DFT results

Crystal, Symmetry, Theory, Remark, Result
CrFe4Ga intermetallic, Imma, DFT-r2SCAN, -, plasma frequency ω_p 3.36 eV; square root of the mean-square Fermi velocity 2.98 ×10⁵ m/s; product of electrical resistivity ρ and carrier mean free path λ 15.7 ×10⁻¹⁶ Ω m²; lowest free-carrier plasma energy 3.08 eV; largest intraband plasma frequency 3.73 eV; ρλ product along the best axis 12.5 ×10⁻¹⁶ Ω m²
Sr2Ga2Sn3 intermetallic, C2/m, DFT-r2SCAN, -, bulk resistivity times mean free path along the axis where the product is largest 59.7 ×10⁻¹⁶ Ω m²
Na4AlSbO6, C2, DFT-r2SCAN, -, energy separation ΔE to the next valence band 0.01 eV
LaNbAsO, P4/nmm, DFT-r2SCAN, -, bulk modulus B_0 97 GPa
GdAu2, I4/mmm, DFT-r2SCAN, -, maximum spin moment within an atomic sphere 7.09 Bohr magnetons
MgPd2Ga intermetallic, Cmcm, DFT-r2SCAN, -, "number of electrons in occupied 4d states per Pd atom 9.5; palladium 4d band centre (filled states only, Fermi level at zero) -3.51 eV; number of electrons in occupied 4s states per Ga atom 1.2; gallium 4s band centre (filled states only, Fermi level at zero) -7.25 eV; number of electrons in occupied 4p states per Ga atom 2.5; gallium 4p band centre (filled states only, Fermi level at zero) -3.64 eV"
cerium sulfide (CeS2), Pnma, DFT-r2SCAN, -, Ce 5d PDOS at E_F (states/eV/Ce atom) 0.003; Ce 4f PDOS at E_F (states/eV/Ce atom) 0.099; S 3p PDOS at E_F (states/eV/S atom) 0.001
Ba4FeNbO8, P21/c, DFT-HSE06, -, theoretical energy gap 3.97 eV
hafnium niobium antimonide (Hf2NbSb), P4/mmm, DFT-r2SCAN, "metallic, and in good metals electrons carry most of the heat", κ_el at 300 K from the Wiedemann–Franz relation 30 W/(m·K); Pugh's ductility index (B/G) 1.83; longitudinal sound velocity v_L 4.49 km s⁻¹; transverse sound velocity 2.53 km s⁻¹; average speed of sound 2.81 km s⁻¹; Debye temperature (Θ_D) 305 K; amorphous limit of the lattice thermal conductivity 0.71 W/(m·K)
TiNiIr2 intermetallic, P4/mmm, DFT-r2SCAN, -, unscreened free-carrier plasma energy ħω_p 5.25 eV; smallest principal Drude plasma energy ħω_p 4.38 eV; solar energy absorption of an opaque layer 37 %; luminous transmittance T_lum for a 10 nm thin film 8 %; spectral extent of optical hyperbolicity 0.00 eV; ⟨ε_2^inter⟩ (800–2500 nm) 36
HfCoBN, P4/nmm, DFT-r2SCAN, -, Hf 5d PDOS at E_F (states/eV/Hf atom) 0.55; Co 3d PDOS at E_F (states/eV/Co atom) 0.90; B 2p PDOS at E_F (states/eV/B atom) 0.13; N 2p PDOS at E_F (states/eV/N atom) 0.13
zirconium palladium antimonide (Zr3Pd4Sb4), Pm, DFT-r2SCAN, -, plasma frequency ω_p 1.15 eV; square root of the mean-square Fermi velocity 2.39 ×10⁵ m/s; product of electrical resistivity ρ and carrier mean free path λ 98.4 ×10⁻¹⁶ Ω m²; lowest free-carrier plasma energy 0.75 eV; largest intraband plasma frequency 1.44 eV; ρλ product along the best axis 68.2 ×10⁻¹⁶ Ω m²